compound & space group & functional & density of states within about 0.4 eV of the Fermi level [states/eV per atom] \\
\hline
orthorhombic WMoRu₅Ir & Amm2, #38 & GGA-PBEsol & 0.846 \\